Computed values

Nb5Ga4 (space group P63/mcm), r2SCAN structure | r²SCAN | ρ₀λ product along a (constant mean free path approximation): 28.2 ×10⁻¹⁶ Ω m² | ρ₀λ product along c (constant mean free path approximation): 22.5 ×10⁻¹⁶ Ω m² | resistivity-mean free path product ρλ in the constant-λ approximation (from the orientationally averaged conductivity): 26.0 ×10⁻¹⁶ Ω m²
HfZrO4 (space group Pc), interstitial N, polar orthorhombic phase, Hf and Zr in alternate (001) planes, charge -2, spin 1/2, about C1 symmetry, nucleus: O with 2 Zr at 2.03 to 2.61 Å and 2 Hf at 2.08 to 2.15 Å, 2.55 Å from the atom with the most spin | r²SCAN on HSE06 geometries (remark: this charge is never the stable one) | spin density integrated over the atom's Voronoi cell: 0.026 electrons
Mo_4 on clean GaN(10-10) | r²SCAN+rVV10 (remark: this method missed its lab check; reactions weren't searched for, so a lower one may exist) | energy of the configuration with broken surface bonds relative to the lowest-energy intact one: -1.27 eV
the bcc Mo(110) / D022 Al3Ta(112) junction, listed from the bottom up, matched at 12:3 surface cells, strained by up to 1%, close-packed rows parallel | PBEsol + Landauer transport (remark: the same calculation in r2SCAN missed its lab check on sharp joins of pure metals; an idealized interface; sensitive to the cell, as the crystal has few channels) | specific resistance (resistance × area): 6.63 fΩ m² | mean electron reflectance for upward incidence from the lower Mo: 92.2 % | mean electron reflection probability for incidence from the upper Al3Ta: 33.3 % | Landauer–Büttiker conductance per unit area: 0.09475 ×10¹⁵ S/m²
ZnInGaO4 (indium gallium zinc oxide) (space group R3m), Ga-site Sc, ordered model, neutral, 1e20 defects/cm³, 300 K, relaxation-time approximation | HSE06 (partly with r²SCAN force constants) + T-matrix and Boltzmann transport (remark: the same calculation in r2SCAN missed its lab check; the real, disordered material conducts heat much less well) | upper cutoff frequency for 50% of the cumulative phonon thermal conductivity: 1.8 THz | mean free path below which phonons carry 50% of the heat: 170 nm
amorphous In-Ga-Zn-O (In:Ga:Zn = 3:1:1), O atom (bonded to 1 In, 1 Ga and 2 Zn; 3.22 Å from the defect) at an O vacancy (charge +2; the missing O was bonded to 2 In, 1 Ga and 1 Zn; nearest metals Zn at 2.1 Å, In at 2.4 Å, Ga at 2.5 Å, In at 2.7 Å and Zn at 3.3 Å) | LAK on r²SCAN geometries (remark: such values missed their lab check; a learned potential made the glass; includes a lasting rearrangement of the glass) | C_Q(¹⁷O): -1.12 MHz
HfCp2Cl2 adsorbed on α-cristobalite SiO2(101) with 4.9 single silanols per nm², coverage 0.61 per nm², intact | r²SCAN+rVV10 | adsorption-induced deformation energy of the surface: 0.17 eV | deformation energy of the adsorbate: 0.02 eV | adsorbate-surface interaction energy E_int at the adsorbed geometry: -1.10 eV | nonlocal correlation contribution to the adsorption energy (dispersion): -0.45 eV
aqueous reaction of OH⁻ and N(CH3)4⁺ with Si(NHSiH3)2(OH)-NHSiH3 (a model cluster for Si3N4) that breaks the Si–N bond, 3 further explicit waters, etchant at 1 mol/L, its parts already together, associative path | PBE0-D3(BJ)/SMD//B3LYP-D4 (remark: this method missed its lab check; ωB97M-V's Si-N barriers are far below those from measured etch rates) | activation free energy at 25 °C (largest rise from the reactants or any earlier minimum): 63.2 kJ mol⁻¹ | log10 of the Eyring rate constant per bond (s⁻¹) at 25 °C and 1 M preassociated etchant: 1.7
elementary step CH2NC(CH3)NC* + * → CHNC(CH3)NC* + H* on Ru(10-15) | rev-vdW-DF2 (remark: not checked against measurements) | ΔE of reaction with adsorbates at infinite separation: -0.20 eV
gaseous CoMe(CO), name: carbonyl(methyl)cobalt | binary-encounter-Bethe (BEB) theory on Hartree-Fock orbitals with an ωB97M-V threshold (remark: not checked against measurements; Hartree-Fock's electronic state may differ from DFT's) | k_ion (Maxwellian electrons, k_BT = 2 eV): 2.3e-16 m³/s | k_ion (Maxwellian electrons, k_BT = 3 eV): 1.6e-15 m³/s | k_ion (Maxwellian electrons, k_BT = 5 eV): 1e-14 m³/s | k_ion (Maxwellian electrons, k_BT = 10 eV): 5.3e-14 m³/s
amorphous Si3N4, surface groups: 4.3 NH2/nm² + 4.3 NH/nm², H2 adsorbed on a full inhibitor layer of 1,2,4-triazole (bound by triazole + NH2* → C2H2N3* + NH3; 3.4 per nm²), 1.16 nm² cell | HSE06-D3(BJ)//r²SCAN+rVV10 (remark: r2SCAN+rVV10 missed its lab check on layers' densities and losses; one patch of a glass that a learned potential made; the slab has a lower form) | molecular adsorption energy (negative if bound): -0.13 eV
zinc-blende silicon carbide, C-site Ni, charge +2, Ni relaxed off the site, like an interstitial beside a vacancy | HSE06 (partly with r²SCAN force constants) + T-matrix (remark: not checked against measurements; the defect's scattering is probably a little low; a weak resonance can come from the cell's size; from a small supercell, whose images affect the defect strongly) | ν_res for phonon scattering: 3.8 THz